[r2SCAN] CaCu₂Al₂ (No. 139): flat-surface solar absorptance = 27 %, −ε′/ε″ (555 nm) = 1.03, R at 555 nm = 69 %, daylight transmittance at a film thickness of 10 nm = 32 %, reflectance difference between polarizations at 555 nm = 10 points, Ep,mid/Ep,max of the three principal plasma energies = 1
[r2SCAN] Rh3Se8 (R-3): flat-surface solar absorptance = 56 %, daylight transmittance at a film thickness of 200 nm = 0.0 %, R at 633 nm = 45 %, −ε′/ε″ (633 nm) = 0.00, reflectance difference between polarizations at 633 nm = 13 points
[r2SCAN] CaPt2B (P6222): flat-surface solar absorptance = 44 %, −ε′/ε″ (800 nm) = 0.00, R at 800 nm = 57 %, daylight transmittance at a film thickness of 10 nm = 25 %, reflectance difference between polarizations at 800 nm = 4 points
[r2SCAN+rVV10] β-PdBi₂: flat-surface solar absorptance = 36 %, −ε′/ε″ (800 nm) = 0.00
[r2SCAN] CaIr₂Ge₂ (No. 139): flat-surface solar absorptance = 51 %, −ε′/ε″ (633 nm) = 0.00, R at 633 nm = 45 %, daylight transmittance at a film thickness of 10 nm = 31 %, reflectance difference between polarizations at 633 nm = 13 points
[r2SCAN] Sr2Pt2In (C2/c): flat-surface solar absorptance = 44 %, −ε′/ε″ (250 nm) = 0.21, R at 250 nm = 39 %, daylight transmittance at a film thickness of 10 nm = 31 %
[r2SCAN] MoAlB₃ (No. 63): flat-surface solar absorptance = 41 %, −ε′/ε″ (450 nm) = 0.00, R at 450 nm = 48 %, reflectance difference between polarizations at 450 nm = 4 points
[r2SCAN+rVV10] LuCuAl (No. 189): flat-surface solar absorptance = 40 %, −ε′/ε″ (633 nm) = 0.14, R at 633 nm = 55 %, daylight transmittance at a film thickness of 10 nm = 25 %, reflectance difference between polarizations at 633 nm = 2 points
[r2SCAN] Mg₂Au (No. 62): flat-surface solar absorptance = 18 %, −ε′/ε″ (633 nm) = 1.57, R at 633 nm = 80 %, daylight transmittance at a film thickness of 10 nm = 28 %
[r2SCAN+rVV10] BaNb₄O₆ (No. 123): flat-surface solar absorptance = 59 %, −ε′/ε″ (633 nm) = 0.00, R at 633 nm = 42 %, daylight transmittance at a film thickness of 10 nm = 37 %
[r2SCAN] Ba₄Ti₅P₂O₉ (No. 123): flat-surface solar absorptance = 72 %, daylight transmittance at a film thickness of 200 nm = 6 %, Ep,mid/Ep,max of the three principal plasma energies = 1, R at 555 nm = 18 %, −ε′/ε″ (555 nm) = 0.00, reflectance difference between polarizations at 555 nm = 0 points
[r2SCAN+rVV10] CsScPt₄P₂ (No. 123): flat-surface solar absorptance = 55 %, −ε′/ε″ (633 nm) = 0.00, R at 633 nm = 46 %, reflectance difference between polarizations at 633 nm = 22 points
[r2SCAN] Au2BiP2 (Cmcm): flat-surface solar absorptance = 41 %, −ε′/ε″ (633 nm) = 0.20, R at 633 nm = 54 %, daylight transmittance at a film thickness of 10 nm = 29 %, reflectance difference between polarizations at 633 nm = 9 points, red-green coordinate a* minus yellow-blue coordinate b* = -8
[r2SCAN] NiCu₃Be₄ (No. 229): flat-surface solar absorptance = 19 %, −ε′/ε″ (800 nm) = 3.90, R at 800 nm = 91 %, daylight transmittance at a film thickness of 10 nm = 43 %
[r2SCAN+rVV10] monoclinic niobium ditelluride: flat-surface solar absorptance = 55 %, −ε′/ε″ (633 nm) = 0.00, R at 633 nm = 42 %
[r2SCAN] Y3CSb (Pm-3m): flat-surface solar absorptance = 52 %, −ε′/ε″ (633 nm) = 0.27, R at 633 nm = 43 %, reflectance difference between polarizations at 633 nm = 0 points, Ep,mid/Ep,max of the three principal plasma energies = 1